Computed values

r2SCAN+rVV10, with independent particles run on As4Te3 in R-3m finished: imaginary refractive index k of the film at 193 nm = 1.57, film refractive index at 193 nm = 1.03
r2SCAN with the gap of HSE06, with independent particles run on Ba1 Cu1 La1 S3 in #62 finished: imaginary refractive index k of the film at 193 nm = 1.39, film refractive index at 193 nm = 2.48
r2SCAN, with independent particles run on Cd1 Ga1 Gd1 in #189 finished: imaginary refractive index k of the film at 193 nm = 2.07, film refractive index at 193 nm = 1.11
r2SCAN+rVV10, with independent particles run on Al5 Se8 in #216 finished: imaginary refractive index k of the film at 193 nm = 2.31, film refractive index at 193 nm = 2.57
r2SCAN+rVV10, with independent particles run on Ba1 In3 Sn2 in #12 finished: imaginary refractive index k of the film at 193 nm = 1.88, film refractive index at 193 nm = 0.45
r2SCAN, with independent particles run on Co1 Pt1 Sn4 in #123 finished: imaginary refractive index k of the film at 193 nm = 2.43, film refractive index at 193 nm = 1.15, thickness needed to block 193 nm light to OD 3 = 46 nm
r2SCAN, with independent particles run on Mg2 Sc2 Ti1 in #139 finished: imaginary refractive index k of the film at 193 nm = 1.80, film refractive index at 193 nm = 0.62, thickness needed to block 193 nm light to OD 3 = 65 nm
r2SCAN, with independent particles run on Ir1 La4 O7 in #12 finished: imaginary refractive index k of the film at 193 nm = 1.05, film refractive index at 193 nm = 2.59, thickness needed to block 193 nm light to OD 3 = 97 nm